Calculated properties

compound	space group	theory	mean distance from the In site to its 6 nearest neighbours [Å]
ordered In0.6Ga0.4N	C2/m	DFT-PBEsol	2.291
thortveitite-type In2Si2O7	-	DFT-r2SCAN	2.179
PbIn9	C2	DFT-PBEsol	3.213
GaInSb2	Cm	DFT-PBE	3.112
CuInBr4	C2/m	PBE+D3(BJ)	2.719